First-principles data

When the reaction Si2H6(g) → Si2H5* + H* (dissociative adsorption) at two bonded surface atoms (bare Si and bare Si) on otherwise H-terminated Si(110) (surface cell area 1.25 nm²) is calculated with transition-state theory on r2SCAN+rVV10 (remark: this method missed its lab check on barriers), the log10 r (r in s⁻¹ per free site), from the gas phase at 1 Torr and 400 °C is 2.4, the log10 r (r in s⁻¹ per free site), from the gas phase at 1 Torr and 600 °C is 2.3, the log10 r (r in s⁻¹ per free site), from the gas phase at 1 Torr and 800 °C is 2.2, the log10 r (r in s⁻¹ per free site), from the gas phase at 1 Torr and 1000 °C is 2.2, the lg(k/s⁻¹), adsorbed state → TS, at 400 °C is 10.0 and the lg(k/s⁻¹), adsorbed state → TS, at 600 °C is 10.5.

When the etch step (*O)3SiF + ClF3(g) → (*O)2SiF2 + *OClF2 (ClF3 breaking the Si-O back bond) on α-cristobalite SiO$_2$(101) with a surface fluorine density of 4.9 nm⁻² (1.63 nm² supercell) is calculated with transition-state theory on rev-vdW-DF2//r2SCAN+rVV10 (remark: r2SCAN+rVV10 missed its lab check on barriers; a lower path may exist), the log₁₀ of the barrier-crossing rate (s⁻¹ per free site) from the gas phase at 25 °C and 1 Torr is -7.3, the log₁₀ of the barrier-crossing rate (s⁻¹ per free site) from the gas phase at 250 °C and 1 Torr is -3.9, the log₁₀ of the barrier-crossing rate (s⁻¹ per free site) from the gas phase at 600 °C and 1 Torr is -1.9, the log₁₀[k(25 °C)/s⁻¹] for reaction from the adsorbed complex is -0.5, the log₁₀[k(250 °C)/s⁻¹] for reaction from the adsorbed complex is 4.5 and the log₁₀[k(600 °C)/s⁻¹] for reaction from the adsorbed complex is 7.2.

When the reaction GeH4(g) → GeH3* + H* (dissociative adsorption) at the two atoms of one dimer (bare Si and bare Si) on clean silicon (001) 2×1 surface with one germanium atom just beneath the site (surface cell area 2.36 nm²) is calculated with transition-state theory on r2SCAN+rVV10 (remark: this method missed its lab check on barriers), the log10 r (r in s⁻¹ per free site), from the gas phase at 1 Torr and 400 °C is 3.5, the log10 r (r in s⁻¹ per free site), from the gas phase at 1 Torr and 600 °C is 3.4, the log10 r (r in s⁻¹ per free site), from the gas phase at 1 Torr and 800 °C is 3.4, the log10 r (r in s⁻¹ per free site), from the gas phase at 1 Torr and 1000 °C is 3.4, the lg(k/s⁻¹), adsorbed state → TS, at 400 °C is 9.9 and the lg(k/s⁻¹), adsorbed state → TS, at 600 °C is 10.4.

We ran transition-state theory on rev-vdW-DF2//r2SCAN+rVV10 on the reaction N-Hf(NH2)(NEtMe)2* + NH3 → N-Hf(NH2)2(NEtMe)* + HNEtMe (co-reactant's ligand exchange; following N-H* + Hf(NEtMe)4 → N-Hf(NEtMe)3* + HNEtMe and then N-Hf(NEtMe)3* + NH3 → N-Hf(NH2)(NEtMe)2* + HNEtMe; the grafted Hf is bonded to one NH and one NH2 of the surface) on β-Si$_3$N$_4$(0001) substrate with reactive-site densities of 6.0 NH$_2$/nm² and 6.0 NH/nm² (surface cell area 1.50 nm²) (remark: r2SCAN+rVV10 missed its lab check on barriers; the products lie above the transition state) and found that its log10 r (r in s⁻¹ per free site), from the gas phase at 1 Torr and 100 °C is -1.2, its log10 r (r in s⁻¹ per free site), from the gas phase at 1 Torr and 200 °C is -0.5, its log10 r (r in s⁻¹ per free site), from the gas phase at 1 Torr and 300 °C is 0.0, its log10 r (r in s⁻¹ per free site), from the gas phase at 1 Torr and 400 °C is 0.3, its lg(k/s⁻¹), adsorbed state → TS, at 100 °C is 3.1 and its lg(k/s⁻¹), adsorbed state → TS, at 200 °C is 5.1.

When the reaction B(CH3)3(g) → B(CH3)2* + CH3* (dissociative adsorption) at the two atoms of one dimer (bare Ge and bare Ge) on otherwise H-covered Ge(001)-2×1 (2.56 nm² cell) is calculated with transition-state theory on rev-vdW-DF2//r2SCAN+rVV10 (remark: r2SCAN+rVV10 missed its lab check on barriers), the log10 r (r in s⁻¹ per free site), from the gas phase at 1 Torr and 300 °C is -2.0, the log10 r (r in s⁻¹ per free site), from the gas phase at 1 Torr and 400 °C is -1.7, the log10 r (r in s⁻¹ per free site), from the gas phase at 1 Torr and 500 °C is -1.4, the lg(k/s⁻¹), adsorbed state → TS, at 300 °C is 5.8, the lg(k/s⁻¹), adsorbed state → TS, at 400 °C is 6.4 and the lg(k/s⁻¹), adsorbed state → TS, at 500 °C is 6.9.

We ran transition-state theory on HSE06-D3(BJ)//r2SCAN+rVV10 on the reaction Ga(CH3)3(g) → Ga(CH3)2* + CH3* (dissociative adsorption) at the two atoms of one dimer (bare As and bare As) on clean (001) surface of GaAs in the c(4×4)β structure (central member of a block of dimers, supercell area 1.28 nm²) (remark: r2SCAN+rVV10 missed its lab check on barriers) and found that its log10 r (r in s⁻¹ per free site), from the gas phase at 1 Torr and 400 °C is -5.3, its log10 r (r in s⁻¹ per free site), from the gas phase at 1 Torr and 550 °C is -4.2, its log10 r (r in s⁻¹ per free site), from the gas phase at 1 Torr and 700 °C is -3.5, its lg(k/s⁻¹), adsorbed state → TS, at 400 °C is 2.0, its lg(k/s⁻¹), adsorbed state → TS, at 550 °C is 3.9 and its lg(k/s⁻¹), adsorbed state → TS, at 700 °C is 5.2.